Calculated properties

compound & case & theory & remark & result \\
\hline
TiN(111), with a full layer of NH in the places of the next N & C atom (in C4H12NSi; bonded to 2 H, N and C; one of 2 alike) of the adsorbed product of the step N-H* + SiH2(NEt2)2 → N-SiH2(NEt2)* + HNEt2, coverage 1.08 per nm² & RPBE ΔSCF on r²SCAN+rVV10 geometries & not checked against measurements; an idealized termination; the product may have lower forms; the hole is probably overscreened in this small cell & core-level C 1s binding-energy shift (relative to C bonded to 2 H, N and C in gaseous SiH2(NEt2)2, after adding the adsorbate-free surface's work function) -1.71 eV \\
hydroxylated α-cristobalite SiO$_2$(101) (single silanols, 4.9 OH/nm²) & C atom (in C5H5MgO3; bonded to H, O and 2 C; one of 2 alike) of the adsorbed product of the step O-Mg(C5H5)* + O3 → O-Mg(C5H5O3)* (earlier: MgCp2 binds at O-H and loses Cp as CpH), adsorption density 0.61 nm⁻² & PBEsol ΔSCF on r²SCAN+rVV10 geometries & not checked against measurements; the product may have lower forms & C 1s XPS chemical shift vs. C bonded to H, 2 C and Mg in gaseous Cp2Mg 1.31 eV \\
Si(100)-(2×1), with one Cl on each dimer atom & C atom (in C13H17HfO; bonded to H, 2 C and Hf; one of 8 alike) of reacted Hf(MeCp)2Me(OMe) (split into C13H17ClHfO (with Cl from the slab, with no bond to the surface) and CH3 (on Si)), coverage 0.42 per nm² & HSE06 ΔSCF on r²SCAN+rVV10 geometries & not checked against measurements; other products may be lower & core-level C 1s binding-energy shift (relative to C bonded to H, 2 C and Hf in gaseous Hf(MeCp)2Me(OMe), a mean over 8 such atoms) -0.45 eV \\
adsorbate-free Mo(110) & C atom (bonded to O and 2 C, and to Mo of the surface; C-O 1.42 Å, C-C 1.47 to 1.51 Å, C-surface Mo 2.36 Å; one of 2 alike) of intact adsorbed Ru(acac)3, adsorption density 0.65 nm⁻² & r²SCAN ΔSCF on r²SCAN+rVV10 geometries & not checked against measurements; partly dissociated, with a bond stretched by over 18%; at best metastable, as a reacted form is lower & XPS chemical shift of C 1s vs. C bonded to 4 H in CH$_4$(g) (adsorbate-free surface work function added) -0.78 eV; C 1s binding-energy shift excluding final-state relaxation, with the pre-adsorption surface work function added (reference: C bonded to 4 H in gas-phase CH$_4$) 3.71 eV; final-state (FS) term of the C 1s CLS (ref. C bound to 4 H in CH$_4$ gas, adsorbate-free surface WF added) -4.49 eV \\
bare, unpassivated (101) surface of the anatase polymorph of TiO$_2$ & C atom (in C2H6N; bonded to 3 H and N; one of 4 alike) of the adsorbed product of the step Hf(NMe2)3* → Hf(NMe2)2* + NMe2* (earlier: Hf(NMe2)4 dissociates at its bond to NMe2), adsorption density 0.86 nm⁻² & HSE06 ΔSCF on r²SCAN+rVV10 geometries & not checked against measurements; the product may have lower forms & core-level C 1s binding-energy shift relative to C bonded to 3 H and N in gaseous Hf(NMe2)4, a mean over 8 such atoms -0.36 eV \\
Ru(0001), with a full layer of H in fcc hollows & C atom (in C12H33HfN4, which has no bond to the surface; bonded to 2 H, N and C; C-N 1.50 Å, C-C 1.51 Å; one of 3 alike) of reacted Hf(NEtMe)4 (turned into C12H33HfN4 (with H from the slab, with no bond to the surface)), coverage 0.63 per nm² & PBEsol ΔSCF on r²SCAN+rVV10 geometries & not checked against measurements; other products may be lower; the hole is probably overscreened in this small cell & core-level C 1s binding-energy shift (relative to C bonded to 2 H, N and C in gaseous Hf(NEtMe)4, after adding the adsorbate-free surface's work function) 0.75 eV \\
clean Cu$_2$O(111) slab & C atom (bonded to 3 F and C; one of 2 alike) of intact adsorbed hexafluoroacetylacetone (enol), adsorption density 0.81 nm⁻² & r²SCAN ΔSCF on r²SCAN+rVV10 geometries & not checked against measurements; another termination may be more stable; the surface is metastable, as it has a lower form; includes a rearrangement of the slab; at best metastable, as a reacted form is lower; less sure, as electrons probably drifted into a level that the hole pulls down & ΔBE(C 1s) relative to the C bonded to 3 F and C in gaseous hfacH, average of 2 such atoms -2.11 eV; final-state (screening) part of the C 1s shift (relative to C bonded to 3 F and C in gaseous Hhfac, a mean over 2 such atoms) -1.62 eV \\
bare Rh(111) & C atom (bonded to 3 H and N; one of 3 alike) of intact adsorbed AlH3(NMe3), coverage 1.01 per nm² & r²SCAN ΔSCF on r²SCAN+rVV10 geometries & not checked against measurements; partly dissociated, with a bond stretched by over 18%; the hole is probably overscreened in this small cell; a charge-transfer final state, so the main line may lie higher & core-level C 1s binding-energy shift (relative to C bonded to 3 H and N in gaseous AlH3(NMe3), after adding the adsorbate-free surface's work function) 0.61 eV; final-state (screening) part of the C 1s shift (relative to C bonded to 3 H and N in gaseous AlH3(NMe3), after adding the adsorbate-free surface's work function) -1.56 eV \\
hydroxylated monoclinic HfO2(001), with 7.6 bridging OH per nm² & C atom (in C11H24N3Zr; bonded to H and 2 C; one of 4 alike) of reacted ZrCp(NMe2)3 (turned into C11H24N3Zr (with H from the slab, on Hf and O)), coverage 0.95 per nm² & HSE06 ΔSCF on r²SCAN+rVV10 geometries & not checked against measurements; other products may be lower & ΔE$_B$(C 1s) relative to C(H, 2 C, Zr) in gaseous ZrCp(NMe2)3 -1.29 eV \\
adsorbate-free Cu(111) & C atom (in a molecule with no bond to the surface; bonded to 3 H and C) of intact adsorbed Si(nPr)Cl3, adsorption density 1.14 nm⁻² & PBEsol ΔSCF on r²SCAN+rVV10 geometries & not checked against measurements; at best metastable, as a reacted form is lower & core-level C 1s binding-energy shift (relative to C bonded to 3 H and C in gaseous Si(nPr)Cl3, after adding the adsorbate-free surface's work function) -1.49 eV \\
(2×2)-O_fcc/Pt(111) at θ_O = 0.25 & C atom (in C5H5; bonded to H and 2 C; one of 2 alike) of the adsorbed product of the step RuCp2 → Ru(C5H5)* + C5H5*, adsorption density 0.94 nm⁻² & RPBE ΔSCF on r²SCAN+rVV10 geometries & not checked against measurements; the program warned about the relaxation's electronic state; the product may have lower forms & C 1s core-level shift relative to C bonded to H, 2 C and Ru in gas-phase RuCp2 (adsorbate-free surface's work function added) -0.98 eV \\
W(110)-(2×1) with 0.5 ML of O in threefold hollow sites & C atom (in C2H5S; bonded to 3 H and C) of reacted EtSH (split into C2H5S (on W) and H (on W)), adsorption density 0.88 nm⁻² & RPBE ΔSCF on r²SCAN+rVV10 geometries & not checked against measurements; other products may be lower & core-level C 1s binding-energy shift (relative to C bonded to 3 H and C in gaseous EtSH, after adding the adsorbate-free surface's work function) -1.06 eV \\